First-principles data

formula  space group  case  functional  remark  result
zinc-blende GaAs  F-43m  O on As's site next to Sn on Ga's site, charge +1, spin 1/2, about C3v symmetry, nucleus: O with 3 Ga at 2.02 to 2.03 Å, part of the defect, 2.97 Å from the atom with the most spin  HSE06  this charge is never the stable one  Fermi contact hyperfine coupling a_iso of ¹⁷O -81.8 MHz; A_dip(¹⁷O) (A∥ = A_iso + 2A_dip) -10.7 MHz; oxygen-17 quadrupole coupling constant (QCC) 6.45 MHz; EFG asymmetry (Vxx − Vyy)/Vzz 0.00; Voronoi atomic spin population ρ 0.100 electrons; s contribution to the site's PAW-sphere spin magnetisation 0.009 electrons
Al3Ti  I4/mmm  free-standing 1.83 nm thick (101) film, D022 structure, 21 atomic layers, both faces Al-terminated and cut 0.87 Å above the next Al layer  r2SCAN  -  Fermi-level DOS per atom 0.365 states/(eV atom)
bare cubic TaN(100), distorted  -  C atom (bonded to 2 O and C, and to Ta of the surface) of intact adsorbed CF3COOH, coverage 0.65 per nm²  r2SCAN on r2SCAN+rVV10 geometries  the thin slab distorts; the surface is metastable, as it has a lower form  Bader effective charge of carbon in the ground state 0.71 e; QTAIM charge of C in the presence of the core hole, including the hole's charge -0.06 e; adsorbate's uptake of Bader electrons in response to core ionisation (overstates the charge transfer) 0.59
amorphous InGaZnO4 surface with 6.9 OH groups per nm²  -  band of the rock of CH3 bonded to C (the 2nd highest in wavenumber of 3 such; one mode per cell) at the reacting site after the step O-AlMe(OiPr)* + H2O → O-Al(OH)(OiPr)* + CH4 (earlier: AlMe2(OiPr) monomer binds at O-H and loses Me as CH4), simulation cell of 1.2 nm²  PBEsol  not checked against measurements; one small patch, and a learned potential made the glass; the product may have lower forms  infrared band strength per cell for out-of-plane polarisation 27 km/mol
α-cristobalite SiO2(101) surface with 4.9 single silanol groups/nm²  -  reaction O-SiHCl2* + H2O → O-SiCl2(OH)* + H2 (co-reactant's ligand exchange; following O-H* + SiHCl3 → O-SiHCl2* + HCl; the grafted Si is bonded to one O of the surface), simulation cell of area 1.63 nm²  HSE06-D3(BJ)//r2SCAN+rVV10  not checked against measurements  reactant adsorption energy (negative if bound) -0.71 eV; final-state energy with the by-product desorbed, referenced to the isolated reactants -1.08 eV; ΔE from infinitely separated reactants to infinitely separated products for the best of the sites tested -1.15 eV; reaction energy ΔEr before product desorption, referenced to the separated reactants -1.16 eV; gaseous product desorption energy 0.08 eV
GaN in the flat-layer P6_3/mmc-type hexagonal structure (planarity imposed), with Ca on 8.33% and Si on 8.33% of cation sites  -  in-plane cell vectors of the wurtzite phase's (0001) plane scaled by -2% biaxial strain, one special quasi-random Ga40Ca4Si4N48 cell  r2SCAN  the same calculation in HSE06 missed its lab check  computed band gap (counting any defect levels) 1.5 eV
Ru(cyclo[CCHCHCHCHCH])(chd) adsorbed on Al/Ru-terminated RuAl(110)  -  chd: 1,3-cyclohexadiene  rev-vdW-DF2  an adsorbate's ring lies on the surface, and has nearly left its metal  shortest bond from adsorbate Ru to surface Ru 2.48 angstrom; shortest Ru–Al bond length between adsorbate and surface 2.59 angstrom; shortest C–Al bond length between adsorbate and surface 2.21 angstrom; shortest C–Ru bond length between adsorbate and surface 2.17 angstrom; d_max(Ru-C) within the adsorbate 2.31 angstrom; length of the longest C-C bond within the adsorbed species 1.54 angstrom
interstitial C at the Si-terminated CoSi2(111) ∥ N-terminated WC-prototype TaN(0001) coincidence interface  -  solute coverage 1 atom per 0.86 nm², 7:12 coincidence cell, 10.9° rotation, TaN strained -2.2% and -2.2%  r2SCAN  not checked against measurements; an idealized interface, with no sites tried inside the TaN; it's nearly two separate defects in one place; a lower structure may exist; the clean interface may be only metastable; a lower, rearranged form isn't counted; the conductor would break within itself first; the fracture surfaces are metastable  free-surface segregation energy from its most stable form, which pushes one Co off its site into an interstice, in bulk CoSi2 (negative if bound) (solute on the TaN fracture surface) -1.67 eV
hexagonal Re  P63/mmc, hexagonal  Bi solute  PBEsol on r2SCAN geometries  the same calculation in r2SCAN missed its lab check on differences between solutes  equilibrium activation energy for diffusion by the vacancy mechanism, relative to its most stable site 4.75 eV
c-Si  -  In–Ga defect pair (In_Si–Ga_Si), total spin moment of 0 μB in the 0 charge state and 1 μB in the -1 charge state  DD-r2SCAN  -  ΔQ (0/-1) 2.21 amu^½ Å; maximum atomic displacement between charge states 0 and -1 0.15 angstrom
Re substituting for W in amorphous WSi2  -  site-averaged  r2SCAN  not checked against measurements; a learned potential made the glass; sites were chosen for an easy hop of the host's atom  energy gained on bringing a W vacancy from far away to a neighbouring site 0.20 eV; Em (hop into adjacent W vacancy) 2.43 eV; ΔEa vs W self-diffusion, vacancy hop (barrier difference − binding) -0.12 eV
the aqueous cleavage of the Si-O bond of SiF-O at a corner of the cage Si4O6, whose other corners bear H (a cluster model of SiO2) by H3PO4  -  3 further explicit waters, etchant at 1 mol/L, associative path  r2SCAN-D4/SMD//B3LYP-D4  this method missed its lab check  relative free energy ΔG of the adduct IM1 at 25 °C (separated reactants taken as zero) 10.1 kJ/mol
(0001) surface of GaN with an Cl : top-Ga ratio of 3 : 4  -  reaction Ga* + Cl* + H2(g) → GaH* + HCl(g) at a top Ga atom (originally bonded to 3 N and 2 Cl), cell area 1.05 nm²  r2SCAN+rVV10  not checked against measurements; the polar slab has an unscreened field  ligand-uptake reaction energy 0.92 eV
diamond-cubic Ge  Fd-3m  vacancy of Ge next to interstitial Li, net spin 1 μB at charge -2 and 0 μB at charge -3  DD-r2SCAN  such values missed their lab check  optical ionization energy (vertical) for hole detrapping from charge -2 0.69 eV
(110)-oriented molybdenum with 4.8 × 10¹⁴ hydrogen atoms/cm² added to its bare surface  -  recoil ejection of MoH from the surface, recoil of 7.958 eV along the outward normal given to the entire MoH group with the ligands it shares with neighbours, 10 Mo–Mo, 1 Mo–H and 2 H–Mo bonds to the surface, Mo 1.10 Å beneath the top atom, cell area 0.84 nm², 0 K, one trajectory, leaving fragment counted as the kicked atoms and ligands that stayed on, excluding any that detached  r2SCAN molecular dynamics  -  inward force on the departing fragment at 150.39 fs 0.94 eV/Å; inward force on the departing fragment at 198.79 fs 0.54 eV/Å
unmodified aluminum (111)  -  ordered monolayer of the phosphonic acid C10H6F17O3P (R-PO(OH)2 → RPO3H* + ½ H2, R = 1H,1H,2H,2H-perfluorodecyl)  r2SCAN+rVV10 on rev-vdW-DF2 geometries  this kind of calculation missed its lab check  surface density that minimises the energy per adsorbed molecule (2.42, 2.9 and 3.63 compared) 3.63 molecules/nm²
hydroxylated alpha-Al2O3 (0001) carrying 15.3 × 10¹⁴ bridging OH/cm²  -  band of the bend of OH bonded to two Al (the 3rd highest in wavenumber of 3 such; 2 modes per cell) at the reacting site after the step Ru(dmbd)(CO)3 → Ru(dmbd)(CO)2* + CO (dmbd = 2,3-dimethylbutadiene), simulation cell of 1.4 nm²  PBEsol  not checked against measurements; the product may have lower forms; less sure, as it couples to atoms that were held  infrared band strength per cell for out-of-plane polarisation 34 km/mol
oxygen interstitial close to the amorphous ZrO2/amorphous Al2O3 interface  -  distance to interface 2 = 3.2 Å, in a-ZrO2, CN(O) = 2 at q = +2, CN(Zr) = 3 at q = -2  HSE06  one site in one model; this method missed its lab check  a_iso (17O, atom with the most spin, q = +1) -53.4 MHz
bare W(110)  -  surface W atom (bonded to 10 W, and to S of the adsorbate; 0.1 Å above the adsorbate-free surface's top heavy atom; one of 2 alike) beside intact adsorbed H2S, coverage 0.88 per nm²  r2SCAN on r2SCAN+rVV10 geometries  at best metastable, as a reacted form is lower  Bader effective charge of tungsten in the ground state 0.12 e; QTAIM charge of W in the presence of the core hole, including the hole's charge -0.47 e
HCOOH* → HCO* + OH* on the Rh(211) surface with 1.7 (Cp) nm⁻² preadsorbed  -  A = 1.78 nm²  optB88-vdW//rev-vdW-DF2  not checked against measurements; the search may have missed a lower arrangement of the layer  ΔE of reaction with adsorbates at infinite separation -0.54 eV
Ga2O3 in the amorphous phase  -  O atom (bonded to 3 Ga; 2.36 Å from the defect) at an O vacancy (charge +2; the missing O was bonded to 3 Ga; nearest metals Ga at 1.9 Å, Ga at 2.1 Å, Ga at 2.4 Å, Ga at 3.5 Å and Ga at 3.5 Å)  HSE06 on r2SCAN geometries  such values missed their lab check; a learned potential made the glass  ¹⁷O quadrupolar coupling constant C_Q -4.19 MHz
solid C10H30O11Si8 (SMILES C[Si]1(C)O[Si]2(C)O[Si]3(C)O[Si](C)(C)O[Si]4(C)O[Si](C)(O2)O[Si](C)(O1)O[Si](C)(O3)O4)  -  molecular crystal, space group Pnna, 8 formula units per primitive cell  r2SCAN-D4//rev-vdW-DF2  the same calculation in rev-vdW-DF2 missed its lab check on differences between like compounds  ΔE_sub (static, no vibrations) 145.0 kJ/mol; subl. enthalpy (298 K, ΔE_static − 2RT approximation) 140.1 kJ/mol; D4 vdW part of the vibrationless sublimation energy 104.0 kJ/mol
SiHMe3 adsorbed on fluorinated wurtzite ZnO(10-10), with 11.9 F per nm²  -  coverage 0.75 per nm², intact  RPBE-D3//r2SCAN+rVV10  not checked against measurements; the surface is metastable, as it has a lower form  adsorption energy (negative if bound) -0.56 eV
isolated In adatom on the bare AlN(10-10) surface  -  -  r2SCAN+rVV10  this method missed its lab check on barriers  hopping barrier along the easiest diffusion direction 0.115 eV; surface migration energy by the hopping mechanism, second easiest direction 0.901 eV
short-circuited TiN(111)/Al0.67Sc0.33N(0001)/TiN(111) capacitor with a wurtzite film and Ti-terminated electrodes  -  8 cation planes thick, ordered alloy with zigzag chains of the rarer cation, rock-salt TiN strained to fit the film, abrupt single-domain model, with Ta in place of the metal of the electrode's first plane at its top interface, at the bottom electrode  RPBE on r2SCAN+rVV10 geometries  the same calculation in r2SCAN+rVV10 missed its lab check; the electrode is strained by up to 5.6%; an electrode reconstructed; includes any change in the interface's bonding  ferroelectric modulation of the electron barrier height (polarisation away from minus towards the electrode) -0.97 eV
wurtzite ZnO alloyed with Cd at 25% of the cation sites  -  ε = -1% (biaxial), (0001) film, Zn36Cd12O48 SQS supercell, collective wurtzite-to-wurtzite inversion via the layered-hexagonal geometry  r2SCAN  the same calculation in r2SCAN+rVV10 missed its lab check; real films switch at far lower fields  intrinsic coercive field for forward switching, from the steepest slope of the energy path 36.0 MV/cm; backward-switching intrinsic Ec, from the steepest gradient of the energy–polarization path 34.9 MV/cm
4H-SiC  -  C–Si defect pair (C_i–Si_C), 4H polytype, charge +1, spin 1/2, on the quasi-cubic site of C, about Cs symmetry, nucleus: Si with 3 C at 1.85 to 1.87 Å and 1 Si at 2.18 Å, 2.93 Å from the atom with the most spin, mean of 2 alike  DD-PBE0 on HSE06 geometries  this charge is never the stable one  Voronoi atomic spin population ρ 0.042 electrons
zircon-type ZrSiO4  -  N incorporated on the O sublattice, spin-polarized, total moment 1 μB at charge state +2 and 0 μB at charge state +1, not the lowest-energy structure but a metastable one at charge state +1  HSE06 + one-dimensional multiphonon theory  one charge is never the lowest (negative U); the same atoms are lower as another defect; such values missed their lab check badly, and real capture can be far faster  hole capture cross section by direct multiphonon emission at 300 K for the defect in charge state +1 2e-18 cm²; hole capture cross section by direct multiphonon emission at 150 K for the defect in charge state +1 1.6e-19 cm²; hole capture cross section by direct multiphonon emission at 450 K for the defect in charge state +1 6.1e-18 cm²; hole capture coefficient Cp at 300 K by direct multiphonon capture, initial charge state +1 1.2e-11 cm³/s; thermal activation energy of σp near 300 K, hole capture by the defect in charge state +1 0.08 eV
MgZnSe2  P-4m2  Er on Mg's site, an ordered alloy, with chemical potentials relative to the elements of 0 eV for Er and 0 eV for Mg  r2SCAN+rVV10 with HSE06 band edges  the guest's 4f shell is frozen; not checked against measurements  formation energy (charge +1, Fermi level at VBM) -2.33 eV; formation energy (charge -1, Fermi level at VBM) 3.78 eV; energy of defect formation with the Fermi level at the gap centre -0.86 eV
Ti-substituted 2H-MoTe2 (P63/mmc, 4.17% of Mo replaced, N_Ti = 5.4×10²⁰ cm⁻³)  -  bulk layered crystal, periodic neutral dopants, undoped r2SCAN+rVV10 lattice, site symmetry mm2, no SOC  TASK on r2SCAN+rVV10 geometries  not checked against measurements; another form is close in energy, and other methods may prefer it; one dopant per cell can't show mixed charge states  free carriers per dopant in the host bands 0.00
Mn/Ag(100) (single adatom)  -  -  r2SCAN+rVV10  this method missed its lab check on barriers  hopping barrier along the easiest diffusion direction 0.474 eV; adatom–substrate atom exchange barrier 0.595 eV
cleavage of CH3OH* into CH3O* and H* on the (0001) face of ruthenium predosed with 1.9 chd per square nanometre  -  1.59 nm² cell, chd: 1,3-cyclohexadiene  optB88-vdW//rev-vdW-DF2  not checked against measurements  ΔE of reaction with adsorbates at infinite separation -0.49 eV